First-principles data

GGA-PBE run on LiFeF4 (I41/amd), pressurized to 7.5 GPa (remark: not the ground state; doubtful) finished: electron effective mass = 5.83 electron masses
GGA-PBEsol run on YHfNO2 (Pmma) finished: electron effective mass = 0.43 electron masses
GGA-PBEsol run on Al5B2P7 (Imm2), +1.5% (001) biaxial strain finished: electron effective mass = 0.35 electron masses
GFN1-xTB (tight binding) run on 21R-SiC (R3m), +1.6% biaxial strain in the (10-10) plane finished: electron effective mass = 0.58 electron masses; vs expt.: unstrained SiC (alpha, wurtzite, P63mc): electron mass = 0.6 m_e (300 K)
GGA-PBE run on Bi2PbSnO6 (Pmm2) finished: electron effective mass = 0.54 electron masses
GGA-PBEsol run on Al2GeO5 (Pnma) finished: electron effective mass = 0.40 electron masses
mBJ run on NaCrO2 (C2/m), +3% (001) biaxial strain (remark: doubtful) finished: electron effective mass = 1.87 electron masses
LDA run on Zr2HfTiO8 (P1) finished: electron effective mass = 2.27 electron masses
TPSS run on TiSnS4 (P-3m1), (0001) biaxial strain, ε∥ = +2.4%, ε⊥ = 0 finished: electron effective mass = 0.78 electron masses
GFN1-xTB (tight binding) run on SnSi4Ge5 (I-4), uniaxially strained by +0.5% along [001] (remark: doubtful) finished: electron effective mass = 0.30 electron masses
GGA-PBEsol run on HfTi3O8 (C2/m) (remark: doubtful) finished: electron effective mass = 0.91 electron masses
r²SCAN run on Ca2ZrSnO6 (P4/mmm) finished: electron effective mass = 0.38 electron masses
r²SCAN run on Cs2ClBr (P4/mmm), (001) biaxial strain, ε∥ = +3%, ε⊥ = 0 finished: electron effective mass = 0.35 electron masses
r²SCAN run on Bi6SSe4Te4, sheet finished: electron effective mass = 0.12 electron masses
PBE+D3(BJ) run on Cd7SSe6 (Imm2) finished: electron effective mass = 0.07 electron masses
mBJ run on HfTiO4 (Pc) finished: electron effective mass = 2.24 electron masses